DFT results

Calculations on an iron atom occupying a magnesium lattice site in cubic magnesium nitride (1 out of 24) with HSE06 yield a substitution energy of 1.31 eV. With rVV10, we obtain for Ta substituting for Zr in Hf2ZrS2Se4 (P-3m1) (1 in 4) (remark: doubtful: the moment doesn't fit the electron count, so bands are partly filled on this k-mesh) a net spin moment of the cell of 0.761 μB and a largest spin moment on one atom of 0.249 μB.